First-principles data

* gas-phase reaction SiF3(OSiMe3) → SiF3 + OSiMe3: a collision-limit estimate on r²SCAN-D4//PBE0-D3(BJ) (remark: not checked against measurements) log10(k∞,max/s⁻¹) at 200 °C -44.5, log10(k∞,max/s⁻¹) at 300 °C -33.4, log10(k∞,max/s⁻¹) at 400 °C -25.5